Simulation summary

Within DFT (r2SCAN), the Σ3 (111)[1$\bar{1}$0] symmetric tilt grain boundary in CsCl-type RuAl with interstitial B (Γ = 1/0.62 atoms/nm²) (remark: not checked against measurements) is found to have a segregation energy at the most stable site, relative to an interstitial site in bulk RuAl (negative = favourable) of -0.14 eV.